Simulation summary

HSE06 predicts that SrY2F8 (space group C2) has a calculated direct band gap of 8.94 eV and a calculated E_g^SOC of 8.94 eV.
HSE06 gives Rb2SrNpO4 (space group P2/m) a calculated direct band gap of 3.10 eV.
r2SCAN+U gives tetragonal K4Cu3F10 (space group I4/mmm) a calculated direct band gap of 2.08 eV.
HSE06 gives monoclinic ZnInF5 (space group C2/c) a calculated direct band gap of 5.72 eV and a calculated E_g^SOC of 5.55 eV.